Simulation summary

Calculations on the gas-phase dissociation Si2H5Cl → SiH3SiHCl + H (parent molecule: chlorodisilane) with B2GP-PLYP-D3(BJ)//ωB97X-D3(BJ) (remark: not checked against measurements) yield a BDE(0 K) of 3.67 eV.
With r²SCAN+rVV10//rev-vdW-DF2, we obtain for the reaction Ru(EtCp)* + O* → Ru(cyclo[C(CHCH3)CHCHCHCH])* + OH* on Ru(0001) (remark: this method puts whole depositions too far uphill) a ΔE_rxn (species adsorbed separately) of 0.57 eV.